Calculated properties

According to r2SCAN+rVV10, As1 Cl1 Se1 (P21/c) has a theoretical band gap of 1.49 eV.
According to r2SCAN, S3 Tl1 Y1 Zn1 (Cmcm) has a magnetic moment of 0.00 μB per atom.
According to DD-RSH-CAM with spin-orbit coupling, Al3 Cu1 N5 P1 (P21) has a theoretical band gap of 4.85 eV.
At the r2SCAN level, a Co1 Fe1 Ti2(211) slab (Fm-3m) shows a work function of 3.73 eV.
According to r2SCAN, a tricalcium silicate(100) slab (P4/ncc) (remark: about 2.0 eV more on a face of like energy) has a semilocal ionisation energy of 4.32 eV and a semilocal electron affinity of -0.41 eV.
At the r2SCAN+D4 level, Rh2 Te7 Ti1 (Pmmn) shows a formation energy of -0.47 eV per atom.
At the the study of doping limits (r2SCAN+rVV10, against HSE06's band edges) level, Bi1 Cs5 O4 (C2/m) shows a n-type doping limit below the conduction-band bottom of 0.48 eV.
At the HSE06 level, Al18 Ga4 Mg2 Na2 Ni1 O41 Ti2 (R3m) shows a theoretical least direct gap of 3.22 eV.